Computed values

GGA-PBEsol predicts that a neutral Ni(Fe) center in Fe3PtNi4 (space group R-3m) (32 atoms/cell) has a DOS near EF (about ±0.4 eV) of 1.076 states/eV per atom, a spin polarization P close to the Fermi level of -51.61 %, a net spin magnetization integrated over the cell of 41.07 μB and a highest spin magnetic moment among all atomic sites of 2.685 μB.
r2SCAN-L gives Mg7Zn2Al2 (space group C2/m) a DOS near EF (about ±0.4 eV) of 0.376 states/eV per atom.
GGA-PBEsol predicts that Ga substituting for Pt in PtCu3 (space group Pm-3m) (1 in 8) has a DOS near EF (about ±0.4 eV) of 0.335 states/eV per atom.
r2SCAN+SOC predicts that a Li(Zn) center in LaZnSi (space group P63/mmc) (substituted fraction x = 1/12) has a DOS near EF (about ±0.4 eV) of 0.559 states/eV per atom.
r2SCAN meta-GGA gives Sr2Au3AgGa4 (space group C222) a DOS near EF (about ±0.4 eV) of 0.431 states/eV per atom.
r2SCAN meta-GGA predicts that La6PtZn5 (space group C2/m) has a DOS near EF (about ±0.4 eV) of 0.789 states/eV per atom.
r2SCAN+rVV10 gives a Ni(Co) center (next to 2 Ge and 2 P) in Ca2Co4Ge3P (space group P4mm) (25% Ni-doped) a DOS near EF (about ±0.4 eV) of 0.444 states/eV per atom, a spin polarization P close to the Fermi level of 4.12 %, a net spin magnetization integrated over the cell of 1.435 μB and a highest spin magnetic moment among all atomic sites of 1.170 μB.
r2SCAN meta-GGA predicts that a neutral In(Ba) center in Ba2AuIn4Ge3 (space group P-4m2) (30 atoms/cell) has a DOS near EF (about ±0.4 eV) of 0.350 states/eV per atom.
DFT-LDA predicts that a N(H) center in perovskite LiNiH3 (substituted fraction x = 1/24) has a DOS near EF (about ±0.4 eV) of 0.189 states/eV per atom, a spin polarization P close to the Fermi level of -0.58 %, a net spin magnetization integrated over the cell of 1.624 μB and a highest spin magnetic moment among all atomic sites of 0.520 μB.
HSE06 hybrid DFT predicts that Mg8PdAu2 (space group Immm) has a DOS near EF (about ±0.4 eV) of 0.291 states/eV per atom.
TASK gives a neutral As vacancy (3-fold site) in AlB3P2As2 (space group P3m1) (32-atom cell) a DOS near EF (about ±0.4 eV) of 0.053 states/eV per atom.
GGA-PBEsol predicts that a Mn(Ni) center in CoNi2Sn4 (space group R-3m) (substituted fraction x = 1/8) has a DOS near EF (about ±0.4 eV) of 0.603 states/eV per atom, a spin polarization P close to the Fermi level of -3.45 % and a highest spin magnetic moment among all atomic sites of 2.495 μB.
GGA-PBEsol gives a Cr(W) center in WTi2VC4 (space group P-1) (substituted fraction x = 1/4) a DOS near EF (about ±0.4 eV) of 0.386 states/eV per atom, a spin polarization P close to the Fermi level of -0.02 %, a net spin magnetization integrated over the cell of 0.566 μB and a highest spin magnetic moment among all atomic sites of 0.583 μB.
HSE12s gives ordered LaP0.8Sb0.2 (space group C2/m) a DOS near EF (about ±0.4 eV) of 0.089 states/eV per atom.
r2SCAN meta-GGA predicts that a W(V) center (site 1 of 2) in V3Mo5 (space group P4/mmm) (substituted fraction x = 1/12) has a DOS near EF (about ±0.4 eV) of 0.562 states/eV per atom.
HISS predicts that ordered Mg2Hf0.5Zr0.5Pb (space group P4/mmm) has a DOS near EF (about ±0.4 eV) of 0.368 states/eV per atom and a mixing energy relative to Mg2HfPb and Mg2ZrPb in the P4/mmm structure of -0.453 meV per atom.